DFT results

Compound, System, Functional, Remark, Transition-state energy relative to the separately adsorbed reactants [eV]
elementary step Si2H6(ads) + F(ads) → SiH3SiH2(ads) + HF(ads) on tetragonal WSi2(112) (Si termination) precovered with 14.5 F nm⁻², A = 1.24 nm², RPBE//rev-vdW-DF2, "the surface itself rearranges; the layer rearranges into a lower form than its reference; the layer has a lower arrangement that the search missed; the layer rearranges into a higher form than its reference, and a lower one may exist; may include a further rebuilding of the surface", 2.72